First-principles data

Crystal  System  Functional  Remark  Migration barrier [eV]
c-BN  diffusion of nitrogen-site fluorine via nitrogen vacancies, path: the lowest for long-range travel, charge +3  DFT (PBEsol)  the pair may not be bound; not checked against measurements  5.79